| crystal | system | method | remark | stockholder (Hirshfeld) charge on Nb [e] | least positive Hirshfeld charge at a single Cl center [e] | highest net charge on an individual chlorine atom from Hirshfeld population analysis [e] | q_Hirshfeld(OtBu) [e] | integrated spin density on the Nb atom (Hirshfeld partitioning) | lowest Hirshfeld spin population on a single Cl atom |
|---|---|---|---|---|---|---|---|---|---|
| gaseous NbCl4(OtBu)⁺ | doublet, cation of: (tert-butoxo)tetrachloroniobium | ωB97X-D3(BJ) | the ion is at best metastable | 0.83 | -0.06 | 0.04 | 0.22 | 0.01 | 0.00 |